DFT results

[DFT (r2SCAN)] RhSi [Pnma], dissolved Na, rich limits set by the pure elements or spontaneous vacancies, ignoring other compounds (remark: this method missed its lab check; this route is in doubt): equilibrium activation energy Q for diffusion via Si vacancies in the Rh-rich limit, measured from its lowest-energy site = 2.02 eV, Si-rich equilibrium activation enthalpy of diffusion via V_Si, with its most stable site as the zero of energy = 5.02 eV
[optB86b-vdW on r²SCAN geometries] cubic RuSi [Pm-3m], solute Fe atoms, chemical potentials bounded by the elemental phases or spontaneous vacancy formation, competing compounds not considered (remark: the same calculation in r2SCAN missed its lab check): equilibrium activation energy Q for diffusion via Si vacancies in the Ru-rich limit, measured from its lowest-energy site = 3.34 eV, Si-rich equilibrium activation enthalpy of diffusion via V_Si, with its most stable site as the zero of energy = 5.14 eV
[PBEsol on r²SCAN geometries] ZrSi2 [Cmcm], dissolved Sb, rich limits set by the pure elements or spontaneous vacancies, ignoring other compounds (remark: the same calculation in r2SCAN missed its lab check): equilibrium activation energy Q for diffusion via Si vacancies in the Zr-rich limit, measured from its lowest-energy site = 0.75 eV, Si-rich equilibrium activation enthalpy of diffusion via V_Si, with its most stable site as the zero of energy = 1.89 eV
[DFT (r2SCAN)] NbSi2 [P6222], dissolved Al, rich limits set by the pure elements or spontaneous vacancies, ignoring other compounds (remark: this method missed its lab check): equilibrium activation energy Q for diffusion via Si vacancies in the Nb-rich limit, measured from its lowest-energy site = 2.49 eV, Si-rich equilibrium activation enthalpy of diffusion via V_Si, with its most stable site as the zero of energy = 3.29 eV
[DFT (r2SCAN)] cubic NiSi2 [Fm-3m], solute Ca atoms, chemical potentials bounded by the elemental phases or spontaneous vacancy formation, competing compounds not considered (remark: this method missed its lab check): equilibrium activation energy Q for diffusion via Si vacancies in the Ni-rich limit, measured from its lowest-energy site = 0.77 eV, Si-rich equilibrium activation enthalpy of diffusion via V_Si, with its most stable site as the zero of energy = 0.94 eV